When the gas-phase ion-pair formation e⁻ + GeMeF2 → GeF2⁻ + CH3⁺ + e⁻ is calculated with ωB97M-V//ωB97X-D3(BJ) (remark: not checked against measurements), the 0 K thermochemical limit for the reaction is 9.97 eV.
We ran CCSD(T)//ωB97X-D3(BJ) on the appearance of Cl⁺ from gaseous BCl3(NH3) under electron impact (co-products: BCl2(NH3) + 2 e⁻) (remark: not checked against measurements) and found that its 0 K thermochemical limit for the reaction is 17.87 eV.
We ran r2SCAN-D4//ωB97X-D3(BJ) on the gas-phase dissociative electron attachment e⁻ + GeF4(NCMe) → GeF3(NCMe)⁻ (as loosely held pieces) + F (NCMe: acetonitrile) (remark: not checked against measurements) and found that its 0 K thermochemical limit for the reaction is 1.24 eV.
We ran r2SCAN-D4//ωB97X-D3(BJ) on the gas-phase dissociative ionization e⁻ + RhCp(CO)(NCMe) → Rh(CO)(NCMe)⁺ + Cp + 2 e⁻ (NCMe: acetonitrile) (remark: not checked against measurements; a ground state's spin is unsure) and found that its 0 K thermochemical limit for the reaction is 9.86 eV.
When the gas-phase dissociative ionization e⁻ + AlCl2(OiPr) → AlCl2 + OiPr⁺ (rearranged) + 2 e⁻ is calculated with B2GP-PLYP-D3(BJ)//ωB97X-D3(BJ) (remark: not checked against measurements), the 0 K thermochemical limit for the reaction is 10.53 eV.
We ran CCSD(T)//ωB97X-D3(BJ) on the gas-phase dissociative ionization e⁻ + Me2S2 → SMe⁺ + SMe + 2 e⁻ (parent molecule: dimethyl disulfide) (remark: not checked against measurements) and found that its 0 K thermochemical limit for the reaction is 11.91 eV.
We ran B2GP-PLYP-D3(BJ)//ωB97X-D3(BJ) on the gas-phase dissociative ionization e⁻ + MoO2(OMe) → MoO(OMe) + O⁺ + 2 e⁻ (remark: not checked against measurements) and found that its 0 K thermochemical limit for the reaction is 20.19 eV.
We ran PBE0-D3(BJ)//ωB97X-D3(BJ) on the gas-phase ion-pair formation e⁻ + Me2S → CH3SCH2⁺ + H⁻ + e⁻ (parent molecule: dimethyl sulfide) (remark: not checked against measurements) and found that its 0 K thermochemical limit for the reaction is 10.31 eV.
We ran B2GP-PLYP-D3(BJ)//ωB97X-D3(BJ) on the gas-phase dissociative ionization e⁻ + RuOF → RuO + F⁺ + 2 e⁻ (remark: not checked against measurements; a ground state's spin is unsure; spin-contaminated) and found that its 0 K thermochemical limit for the reaction is 22.03 eV.
We ran r2SCAN-D4//ωB97X-D3(BJ) on NbBr2⁺ formation from gas-phase NbBr3 (e⁻ + NbBr3 → NbBr2⁺ + Br + 2e⁻) (remark: not checked against measurements) and found that its 0 K thermochemical limit for the reaction is 11.59 eV.
When the gas-phase dissociative ionization e⁻ + SnCl3(dmae) → SnCl2(dmae)⁺ + Cl + 2 e⁻ (dmae: 2-dimethylaminoethoxo) is calculated with B2GP-PLYP-D3(BJ)//ωB97X-D3(BJ) (remark: not checked against measurements), the 0 K thermochemical limit for the reaction is 10.01 eV.
When electron-impact ion-pair formation from gas-phase AlH2Br giving AlH2⁺ and Br⁻ is calculated with B2GP-PLYP-D3(BJ)//ωB97X-D3(BJ) (remark: not checked against measurements), the 0 K thermochemical limit for the reaction is 8.22 eV.